Formula; Symmetry; Method; Remark; Fermi surface area (both spin channels included) [Å⁻²]; Average carrier speed at the Fermi level [×10⁵ m/s]; Density of states at the Fermi level [states/(eV atom)]
Ga1 Pt1 Sc1; Pnma, No. 62; LAK; not checked against measurements; 22.3; 6.19; 0.421